DFT results

r2SCAN on HSE06 geometries run on 4H-SiC, pair made of a boron substitutional on carbon and a germanium substitutional on silicon, 4H polytype, charge 0, spin 1/2, on the hexagonal site of Si and the quasi-cubic site of C, about C1 symmetry, nucleus: C with 3 Si at 1.88 to 1.89 Å and 1 Ge at 1.99 Å, 3.16 Å from the atom with the most spin (remark: in a test radical the isotropic part was over 25% off the all-electron value) finished: isotropic ¹³C hyperfine coupling a = 22.0 MHz, axial ¹³C hyperfine coupling b (A∥ = a + 2b) = 12.1 MHz